Computed values

crystal	space group	system	method	remark	result
amorphous InGaZnO4 with a low mass density of 4.75 g cm⁻³	-	H atom (neighbours In at 1.78 Å (which has 4 O), Zn at 1.81 Å (3 O); nearest O at 2.40 and 2.72 Å) at an O vacancy holding one H (charge +1; as H on metal; the missing O was bonded to 1 In, 1 Ga and 1 Zn; nearest metals Zn at 1.8 Å, Ga at 2.2 Å, In at 2.2 Å, Ga at 3.2 Å and Zn at 3.7 Å)	LAK on r2SCAN geometries	such values missed their lab check, which had only other elements; a learned potential made the glass	nuclear quadrupole coupling constant C_Q of ²H 0.049 MHz; electric field gradient asymmetry parameter 0.64
gas-phase dissociation Co(MeCp) → Co + MeCp	-	-	PBE0-D3(BJ)//ωB97X-D3(BJ)	not checked against measurements	bond cleavage energy at 0 K 2.67 eV
wurtzite GaN alloyed with B at 8.33% of the cation sites	-	(0001) film, -2% epitaxial strain, one Ga44B4N48 SQS supercell	r2SCAN+rVV10	not checked against measurements	k_t² 0.1 %
polar orthorhombic (Pca21) ZrO2 with Zn on 3.12% of the cation sites and compensating vacancies on 1.56% of the O sites	-	(111) film at +2% biaxial strain, one quasi-random Zr31ZnO63 cell	PBEsol	not checked against measurements	direction-averaged clamped-strain static permittivity 29.6; through-thickness static dielectric constant at fixed strain 28.7; mean optical dielectric constant 5.45; ε_aa(0) at fixed strain, a being the long axis 23.5; clamped static relative permittivity along b 32.0; static dielectric constant parallel to the polarization axis c at constant strain 33.2
the product complex of the gas-phase ligand exchange Ga(CH3)3 + AlH(CH3)2 → GaH(CH3)2 + Al(CH3)3	-	singlet	ωB97M-V//ωB97X-D3(BJ)	not checked against measurements	enthalpy relative to the separated reactants at 298 K -96.8 kJ/mol
the reaction Hacac* → acac* + H* on Ir(211)	-	Hacac: acetylacetone (enol), acac: acetylacetonate	optB88-vdW//rev-vdW-DF2	the same calculation in rev-vdW-DF2 missed its lab check	E_a from the adsorbed reactant 0.74 eV; energy of the activated complex relative to the reactant in the gas phase -1.53 eV
adsorbed MoOBr2 on the Mo–Si-terminated t-MoSi2(110) surface (t = tetragonal)	-	-	RPBE//rev-vdW-DF2	the same calculation in rev-vdW-DF2 missed its lab check	binding energy to the surface (negative if bound) -2.97 eV; formation energy referenced to solid Mo and gas-phase HBr, H2O and H2 -2.56 eV
an O vacancy in a stack of orthorhombic Hf0.5Zr0.5O2 between W(001) electrodes	-	4.1 Å from the electrode's outer plane at interface 1, in the orthorhombic Hf0.5Zr0.5O2, at a site bonded to 1 Hf + 2 Zr, 7.5×10¹³ per cm²	r2SCAN	one site in one model; not checked against measurements	E_form (E_F = electrode Fermi level, μ referenced to molecular O2) 6.42 eV; energy to transfer this site's O into an inner interstitial site of the electrode (negative if energetically favourable) 6.03 eV; ΔE for O transfer from this site to the nearest interface (negative = exothermic) 1.34 eV
GaAs	-	-	r2SCAN	-	direction-independent on-site spring constant k of arsenic 11.4 eV/Å²
methylated amorphous SiO2 (a model of SiOCH), with 2.8 Si-CH3 and 1.4 OH per nm²	-	reaction Ru(acac)2(CO)2 → Ru(acac)2(CO)* + CO (Ru(acac)2(CO)2 = bis(acetylacetonato)dicarbonylruthenium), 1.45 nm² cell	r2SCAN+rVV10	not checked against measurements; one patch of a glass that a learned potential made; the slab may have a lower form	reaction energy from the separated reactants to the adsorbed products 0.43 eV; ΔE_r for non-interacting reactants going to non-interacting products 0.68 eV; energy required to desorb the gaseous product 0.25 eV
A-type La2O3	-	V_O-V_O complex, charge -3, spin 3/2, on the O site with 4 La at a mean 2.39 Å and the O site with 4 La at a mean 2.39 Å, about C2h symmetry, nucleus: O with 4 La at 2.34 to 2.44 Å, 4.65 Å from the atom with the most spin, mean of 4 alike	HSE06	the ground state is unsure	¹⁷O HFC principal value A_ii (lowest in magnitude) 0.18 MHz; ¹⁷O HFC principal value A_ii (second largest in magnitude) -0.30 MHz; ¹⁷O A-tensor eigenvalue of largest magnitude -1.44 MHz; core-polarisation term of the isotropic ¹⁷O HFCC 0.27 MHz
Pt3O4	Pm-3n, cubic	-	RPBE//rev-vdW-DF2	not checked against measurements; open d shells are described poorly without a U	Δ_fG at T = 200 °C, harmonic, referenced to Pt(s) + O2(g) at p(O2) = 1 bar -0.023 eV per atom; Δ_fG at T = 300 °C, harmonic, referenced to Pt(s) + O2(g) at p(O2) = 1 bar 0.031 eV per atom; Δ_fG at T = 400 °C, harmonic, referenced to Pt(s) + O2(g) at p(O2) = 1 bar 0.083 eV per atom